{"formula": "MgMnRu4Ga2", "sg": "P4/mmm", "case": "P4/mmm order with 100% unlike pairs", "xc": "r²SCAN", "density of states within about 0.4 eV of the Fermi level [states/eV per atom]": 0.713, "spin polarisation near the Fermi level [%]": 26.43, "largest spin moment on one atom [μB]": 3.047}